DFT results

non-crystalline In-Ga oxide of metal composition In:Ga = 3:1, O atom (bonded to 3 In and 1 Ga at 2.07 to 2.39 Å), pristine, quenched model 5
functional: LAK on r2SCAN geometries
remark: such values missed their lab check; a learned potential made the glass; the sign means little, as η is near 1
C_Q (e²qQ/h) of ¹⁷O: 1.04 MHz

amorphous InGaZnO4 of low density (5.24 g/cm³), O atom (bonded to 1 In, 1 Ga and 1 Zn; 2.62 Å from the defect) at an O vacancy with one H 2.8 Å away (charge -1; as H on metal; the missing O was bonded to 2 Ga and 2 Zn; the metals nearest to the vacant site are Ga at 1.5 Å, Ga at 1.6 Å, Zn at 2.5 Å, Zn at 2.8 Å and Ga at 3.6 Å)
functional: DFT-r2SCAN
remark: such values missed their lab check; a learned potential made the glass; metals trap two of the electrons, and in HSE06 such forms are almost never as stable as charge +1
C_Q (e²qQ/h) of ¹⁷O: 5.28 MHz
EFG tensor asymmetry: 0.47

non-crystalline In-Zn oxide of metal composition In:Zn = 1:1, O atom (bonded to 1 In and 3 Zn; 3.55 Å from the defect) at interstitial H (charge +1; as a hydroxyl; nearest metals Zn at 2.5 Å, Zn at 2.5 Å, Zn at 2.5 Å, In at 2.7 Å and In at 2.8 Å)
functional: DFT-r2SCAN
remark: such values missed their lab check; a learned potential made the glass; includes a lasting rearrangement of the glass
C_Q (e²qQ/h) of ¹⁷O: 1.65 MHz
EFG tensor asymmetry: 0.77

non-crystalline In-Ga oxide of metal composition In:Ga = 1:1, O atom (bonded to 1 In and 2 Ga; 2.86 Å from the defect) at an O vacancy holding one H (charge +1; as H on metal; the missing O was bonded to 3 In and 1 Ga; nearest metals Ga at 1.9 Å, In at 2.3 Å, In at 2.6 Å, In at 2.7 Å and Ga at 3.6 Å)
functional: LAK on r2SCAN geometries
remark: such values missed their lab check; a learned potential made the glass
C_Q (e²qQ/h) of ¹⁷O: 4.79 MHz

non-crystalline Ga-Zn oxide of metal composition Ga:Zn = 1:2, O atom (bonded to 1 Ga and 3 Zn; 2.77 Å from the defect) at an O vacancy holding one H (charge -1; as H on metal; the missing O was bonded to 4 Zn; nearest metals Zn at 1.7 Å, Zn at 2.0 Å, Zn at 2.3 Å, Zn at 2.7 Å and Zn at 3.3 Å)
functional: DFT-r2SCAN
remark: such values missed their lab check; a learned potential made the glass; it may ionize in a larger cell; metals trap two of the electrons, and in HSE06 such forms are almost never as stable as charge +1; includes a lasting rearrangement of the glass
C_Q (e²qQ/h) of ¹⁷O: -4.16 MHz
EFG tensor asymmetry: 0.62

amorphous In-Ga-Zn oxide (In:Ga:Zn = 3:1:1), O atom (bonded to 4 In at 2.18 to 2.26 Å), defect-free, quenched sample 7
functional: LAK on r2SCAN geometries
remark: such values missed their lab check; a learned potential made the glass; the sign means little, as η is near 1
C_Q (e²qQ/h) of ¹⁷O: 1.96 MHz

amorphous In-Ga oxide (In:Ga = 1:5), O atom (bonded to 4 Ga at 1.94 to 2.15 Å), defect-free, quenched sample 7
functional: LAK on r2SCAN geometries
remark: such values missed their lab check; a learned potential made the glass
C_Q (e²qQ/h) of ¹⁷O: -2.37 MHz

amorphous In-Ga-Zn-O (In:Ga:Zn = 2:3:1), O atom (bonded to 4 In; 3.44 Å from the defect) at an O vacancy (charge +2; the missing O was bonded to 4 In; nearest metals In at 2.0 Å, In at 2.3 Å, In at 2.3 Å, In at 2.4 Å and Ga at 3.8 Å)
functional: DFT-r2SCAN
remark: such values missed their lab check; a learned potential made the glass; includes a lasting rearrangement of the glass
C_Q (e²qQ/h) of ¹⁷O: 2.97 MHz
EFG tensor asymmetry: 0.40